{"compound": "PdSn3", "space_group": "Cmce", "method": "r2SCAN+rVV10", "density [g/cm³]": 8.50, "energy above competing phases [meV/atom]": 25, "cohesive energy [eV/atom]": 3.96, "states at Fermi level [per eV per atom]": 0.37}
{"compound": "PrCo2In", "space_group": "No. 51", "method": "r2SCAN", "density [g/cm³]": 7.88, "energy above competing phases [meV/atom]": 89, "states at Fermi level [per eV per atom]": 0.51}
{"compound": "Ca3Be4Zn2As6", "space_group": "P-3m1", "method": "r2SCAN+rVV10", "density [g/cm³]": 4.39, "energy above competing phases [meV/atom]": 21, "cohesive energy [eV/atom]": 3.69}
{"compound": "ZnPo", "space_group": "F-43m", "method": "r2SCAN+rVV10", "density [g/cm³]": 7.33, "energy above competing phases [meV/atom]": -260, "cohesive energy [eV/atom]": 2.34, "experiment": "density = 7.2 g/cm³ (sphalerite)"}
{"compound": "BPS4", "space_group": "No. 82", "method": "r2SCAN+rVV10", "density [g/cm³]": 2.52, "energy above competing phases [meV/atom]": -28, "cohesive energy [eV/atom]": 4.05, "experiment": "BPS4 (α, orthorhombic, I222): density = 2.12 g/cm³ (calculated from measured lattice parameters, X-ray)"}
{"compound": "Cs2Pt3S4", "space_group": "No. 69", "method": "r2SCAN+rVV10", "density [g/cm³]": 6.89, "energy above competing phases [meV/atom]": -18, "cohesive energy [eV/atom]": 4.46}
{"compound": "Sr2YO2(AsO4)", "space_group": "No. 36", "method": "PBE", "density [g/cm³]": 4.45, "energy above competing phases [meV/atom]": 31, "cohesive energy [eV/atom]": 5.53}
{"compound": "WO3", "space_group": "No. 185", "method": "r2SCAN+rVV10", "density [g/cm³]": 6.42, "energy above competing phases [meV/atom]": 25, "cohesive energy [eV/atom]": 6.54, "experiment": "WO3 (P21/c): density = 7.16 g/cm³ (crystalline, approximate), cohesive energy = 2439.8 kJ/mol (atomisation enthalpy at 298 K)"}
{"compound": "NaCuO2", "space_group": "No. 12", "method": "r2SCAN", "density [g/cm³]": 4.32, "cohesive energy [eV/atom]": 3.82}
{"compound": "K2SnCl6", "space_group": "R-3", "method": "r2SCAN+rVV10", "density [g/cm³]": 2.81, "cohesive energy [eV/atom]": 3.26, "experiment": "K2SnCl6 (cubic, Fm-3m): density = 2.71 g/cm³"}
{"compound": "PbYBiO6", "space_group": "No. 149", "method": "r2SCAN", "density [g/cm³]": 7.75, "energy above competing phases [meV/atom]": 51, "cohesive energy [eV/atom]": 4.66}
{"compound": "Tl3GaS3", "space_group": "No. 2", "method": "optB86b-vdW", "density [g/cm³]": 6.89, "energy above competing phases [meV/atom]": 22}
{"compound": "Pt5GaP", "space_group": "No. 123", "method": "r2SCAN", "density [g/cm³]": 16.94, "energy above competing phases [meV/atom]": -15, "cohesive energy [eV/atom]": 5.44, "states at Fermi level [per eV per atom]": 0.14}
{"compound": "Rh4As2P3Te3", "space_group": "No. 1", "method": "r2SCAN", "density [g/cm³]": 7.81, "cohesive energy [eV/atom]": 4.25, "states at Fermi level [per eV per atom]": 0.378}
{"compound": "RbPt2Ge2", "space_group": "No. 69", "method": "PBE", "density [g/cm³]": 8.06, "cohesive energy [eV/atom]": 4.32, "states at Fermi level [per eV per atom]": 0.24}
{"compound": "K2NaScBr6", "space_group": "No. 146", "method": "r2SCAN", "density [g/cm³]": 3.23, "energy above competing phases [meV/atom]": 15, "cohesive energy [eV/atom]": 3.43}